| Compound | Space group | System | Method | Work function [eV] |
|---|---|---|---|---|
| PrAuPb | P63/mmc | (10-12) surface | r2SCAN | 3.71 |
| NbNi₂(100) surface | Fd3̄m | - | r2SCAN | 4.26 |
| ScMgIn(0001) surface | P6₃/mmc | - | r2SCAN | 3.67 |
| HfVSi(110) surface | P4/nmm | - | r2SCAN | 3.96 |
| Sc₂HfSe₄(201) surface | Cmmm | - | PBEsol | 3.79 |
| CuSbSe(301) surface | Pnma | - | r2SCAN | 4.76 |
| La₁₆TiPd₁₅Sb₃₂(001) surface | I4̄2m | - | r²SCAN+rVV10 | 4.46 |
| Pd₆Al(112̄0) surface | R3̄m | - | r2SCAN | 4.97 |
| CaGaP | Pnma | (101) surface | r2SCAN | 3.02 |
| Sc₄P₃Te(0001) surface | R3̄m | - | r2SCAN | 4.70 |
| Ta₂W(103) surface | I4/mmm | - | r2SCAN | 4.89 |
| Zr3N | P63/mmc | (10-16) surface | r2SCAN | 3.16 |